Computed values

compound  symmetry  case  theory  result
In1 K1 Se1  P2$_1$/m, monoclinic  lattice parameters set to KInPo values  PBEsol  mean distance to the nearest neighbour 3.101 Å; mean distance from the Se site to its 2 nearest neighbours 2.853 Å
C3 Hf2 W2  C2/m, monoclinic  lattice parameters set to Hf$_2$Ta$_2$C$_3$ values  r2SCAN  mean distance to the nearest neighbour 2.184 Å; mean distance from the W site to its 4 nearest neighbours 2.165 Å
Bi2 O8 Sr3  R$\bar{3}$m, rhombohedral  lattice parameters set to Sr$_3$V$_2$O$_8$ values  HSE06  mean distance to the nearest neighbour 2.018 Å; mean distance from the Bi site to its 4 nearest neighbours 1.924 Å
ordered Hg$_{0.6}$Zn$_{0.4}$S  I$\bar{4}$m2, tetragonal  lattice parameters set to Cd$_3$Zn$_2$S$_5$ values  r2SCAN  mean distance to the nearest neighbour 2.424 Å; mean distance from the Hg site to its 4 nearest neighbours 2.544 Å